crystal, symmetry, case, theory, remark, result
MgO, Fm-3m, "B on Mg's site, neutral, 1 unpaired electron, B relaxed off the site, 1e20 defects/cm³", PBEsol (partly with r2SCAN force constants) + T-matrix and Boltzmann transport, the same calculation in r2SCAN missed its lab check; leaves out scattering by the defect's spin or reorientation, lattice thermal conductivity κL at 300 K in the mass-only approximation for defect scattering 51.7 W/mK; lattice thermal conductivity κL at 300 K including only the force-constant perturbation of the defect 38.9 W/mK
zinc-blende GaAs, F-43m, "interstitial Al, charge +1, no free-carrier scattering", HSE06 (partly with r2SCAN force constants) + T-matrix and Boltzmann transport, the same calculation in r2SCAN missed its lab check on dopants that give free carriers; the defect's scattering is probably a little low, phonon thermal conductivity at 300 K and a defect density of 1 × 10¹⁷ cm⁻³ 46.1 W/mK; phonon heat conductivity for 1 × 10¹⁸ defects per cubic centimetre at 300 K 45.4 W/mK; phonon thermal conductivity at 300 K and a defect density of 1 × 10¹⁹ cm⁻³ 40.4 W/mK; κ_latt(300 K) at a defect concentration of 1×10²⁰ cm⁻³ 24.9 W/mK; lattice thermal conductivity at 300 K for a defect concentration of 1 × 10²¹ cm⁻³ 10.9 W/mK
4H-SiC, -, "gold atom occupying a carbon lattice site (Au_C), 4H, hex. C site, net charge +1, excl. free-carrier scattering, orientation avg.", r2SCAN + T-matrix and Boltzmann transport, this method missed its lab check on dopants that give free carriers; the defect's scattering is probably a little low, phonon thermal conductivity at 300 K and a defect density of 1 × 10¹⁷ cm⁻³ 424 W/mK; phonon heat conductivity for 1 × 10¹⁸ defects per cubic centimetre at 300 K 388 W/mK; phonon thermal conductivity at 300 K and a defect density of 1 × 10¹⁹ cm⁻³ 248 W/mK; κ_latt(300 K) at a defect concentration of 1×10²⁰ cm⁻³ 78.7 W/mK
cubic BAs, "F-43m, #216", "nitrogen atom occupying an arsenic lattice site (N_As), neutral defects at 1e20 cm⁻³", PBEsol (partly with r2SCAN force constants) + T-matrix and Boltzmann transport, the same calculation in r2SCAN missed its lab check, "κL (300 K, boundary MFP 20 nm) 19.0 W/mK; κL (300 K, boundary MFP 100 nm) 54.4 W/mK; κL (300 K, boundary MFP 1000 nm) 127 W/mK"